Computed values

ordered AlSe0.5S0.5 (space group P2/m, No. 10) was studied in BLYP+D3(BJ), where its formation energy equals -1.0 eV per atom.

Ta2RhPd (space group P4/mmm, No. 123) was studied in DFT-PBEsol, where its formation energy equals -0.4 eV per atom.

Within SevenNet-l3i5 (machine-learned potential), BaHOBr (space group P63mc, No. 186) is found to have a formation energy of -2.0 eV per atom.

Within PET-OMat-S (machine-learned potential), NiRu2Al3 (space group P-3m1) is found to have a formation energy of -0.7 eV per atom.

Within DFT-HSE06, SrGaH5 (space group P21) (remark: doubtful: it includes the strain energy of another functional's geometry) is found to have a formation energy of -0.3 eV per atom.

Sn2SSe2Te (space group P3m1, No. 156) was studied in rev-vdW-DF2, where its formation energy equals -0.3 eV per atom.

Hf3Se2 (space group I4/mmm, No. 139) was studied in r2SCAN+D3(BJ), where its formation energy equals -1.1 eV per atom.

CoCd2O3 (space group Cc, No. 9) was studied in DFT (LDA) (remark: not the ground state; doubtful: it includes the strain energy of another functional's geometry), where its formation energy equals -1.0 eV per atom.

aluminium nitride (space group Fm-3m, No. 225) was studied in LAK (remark: doubtful: it includes the strain energy of another functional's geometry), where its formation energy equals -1.4 eV per atom. Experimentally, AlN (P63mc) has a formation enthalpy of -318 kJ/mol (298.15 K).

SnPb2SSe2 (space group P-3m1, No. 164) was studied in TM, where its formation energy equals -0.5 eV per atom.

BeCd3SeTe3 (space group Cm, No. 8) was studied in DFT-r2SCAN, where its formation energy equals -0.5 eV per atom.

Within DFT (LDA), Hf6Ag5Au (space group Cmm2, No. 35) (remark: doubtful: it includes the strain energy of another functional's geometry) is found to have a formation energy of -0.2 eV per atom.

Within AM05, TaNbSi2P2 (space group P4mm) is found to have a formation energy of -0.8 eV per atom.

Within AM05, Mg3Al3Sb3SO2 (space group Cm) (remark: doubtful: it includes the strain energy of another functional's geometry) is found to have a formation energy of -0.9 eV per atom.

Within DFT-PBEsol, KBa2BiO5 (space group Immm, No. 71) is found to have a formation energy of -1.9 eV per atom.

Within GAM, Pt2CuAl (space group Fm-3m, No. 225) is found to have a formation energy of -0.6 eV per atom.

Ti4TaV3C4 (space group R3m) was studied in AM05 (remark: doubtful: it includes the strain energy of another functional's geometry), where its formation energy equals -0.5 eV per atom.

Within r2SCAN-L, rubidium hexachlorohafnate (space group P-3m1, No. 164) is found to have a formation energy of -2.2 eV per atom.

Heusler VNi2Sn (space group Fm-3m, No. 225) was studied in RPA@PBEsol (remark: doubtful: it includes the strain energy of another functional's geometry), where its formation energy equals -0.2 eV per atom.

Within r2SCAN+rVV10, MnReAl10 (space group Imm2, No. 44) is found to have a formation energy of -0.2 eV per atom.

TiW2Pt2Al3 (space group P4mm, No. 99) was studied in WC (remark: doubtful: it includes the strain energy of another functional's geometry), where its formation energy equals -0.4 eV per atom.

ZrNbGe2Sb2 (space group P4mm, No. 99) was studied in mBEEF, where its formation energy equals -0.5 eV per atom.

Hf4BN3 (space group Pm-3m, No. 221) was studied in DFT-r2SCAN, where its formation energy equals -1.7 eV per atom.

Within DFT-PBEsol, La2Cu4Zn3Hg (space group C222) is found to have a formation energy of -0.2 eV per atom.

ScIn2 (space group P6/mmm, No. 191) was studied in rSCAN (remark: doubtful: it includes the strain energy of another functional's geometry), where its formation energy equals -0.4 eV per atom.

Within DFT-PBEsol, SmNi2P2 (space group Fmmm, No. 69) is found to have a formation energy of -1.1 eV per atom.

Ca2MgS3 (space group P-3m1) was studied in DFT-PBEsol, where its formation energy equals -2.0 eV per atom.

Within PET-OMAD-S (machine-learned potential), InGa3As3N (space group Pm) is found to have a formation energy of -0.2 eV per atom.

Within DFT-r2SCAN, tristrontium dibismuthide (space group P-3m1, No. 164) is found to have a formation energy of -1.1 eV per atom.

Li2SrI4 (space group C2/m) was studied in DFT-PBEsol, where its formation energy equals -1.6 eV per atom.

Within DFT (LDA), Zn2PCl2 (space group C2/m, No. 12) is found to have a formation energy of -0.8 eV per atom.

Within DFT-r2SCAN, MgMo2Au3 (space group P4/mmm, No. 123) is found to have a formation energy of 0.1 eV per atom.